DFT results

formula & case & method & remark & total electron-impact ionization cross section at the peak [Å²] & electron kinetic energy at the ionisation cross-section peak (E$_{peak}$) [eV] \\
\hline
gaseous PbMe2 & name: dimethyllead & binary-encounter-Bethe (BEB) theory on Hartree-Fock orbitals with an ωB97M-V threshold & not checked against measurements; too low, as an outer core shell is left out & 10.9 & 60 \\
gaseous Ru(PF3)4 & name: tetrakis(trifluorophosphine)ruthenium & binary-encounter-Bethe (BEB) theory on Hartree-Fock orbitals with an ωB97M-V threshold & not checked against measurements; Hartree-Fock's electronic state may differ from DFT's & 23.9 & 112 \\
gaseous SiH2MeCl & name: chloro(methyl)silane & binary-encounter-Bethe (BEB) theory on Hartree-Fock orbitals with an ωB97M-V threshold & not checked against measurements & 9.74 & 69 \\
gaseous InMe2(vinyl) & name: dimethyl(vinyl)indium & binary-encounter-Bethe (BEB) theory on Hartree-Fock orbitals with an ωB97M-V threshold & not checked against measurements & 15.2 & 73 \\